Simulation summary

We ran r²SCAN on Ga2Al4As3Sb3 (P3m1) and found that its stiffness matrix element C33 is 130.8 GPa, its stiffness matrix element C44 is 32.75 GPa, its Voigt-Reuss-Hill Poisson ratio ν_VRH is 0.250, its Vickers hardness (empirical model) is 5.603 GPa, its polycrystalline P-wave velocity is 5.012 km s⁻¹ and its polycrystalline transverse sound velocity is 2.892 km s⁻¹.
When TiPdGe (P-6m2) is calculated with r²SCAN, the stiffness matrix element C33 is 221.8 GPa, the stiffness matrix element C44 is 57.07 GPa, the Voigt-Reuss-Hill Poisson ratio ν_VRH is 0.328, the polycrystalline P-wave velocity is 5.450 km s⁻¹, the polycrystalline transverse sound velocity is 2.757 km s⁻¹ and the θ_D from the mean sound velocity is 370.3 K.
We ran HSE on Ti2IrSi2 (P4/mbm) and found that its stiffness matrix element C33 is 297.8 GPa, its stiffness matrix element C44 is 135.1 GPa, its Voigt-Reuss-Hill Poisson ratio ν_VRH is 0.225, its polycrystalline P-wave velocity is 6.980 km s⁻¹, its polycrystalline transverse sound velocity is 4.157 km s⁻¹ and its θ_D from the mean sound velocity is 562.9 K.
When Mg2TaO3 (P-3m1) is calculated with r²SCAN, the stiffness matrix element C33 is 442.7 GPa, the stiffness matrix element C44 is 137.4 GPa, the Voigt-Reuss-Hill Poisson ratio ν_VRH is 0.251, the polycrystalline P-wave velocity is 6.950 km s⁻¹, the polycrystalline transverse sound velocity is 4.006 km s⁻¹ and the θ_D from the mean sound velocity is 621.0 K.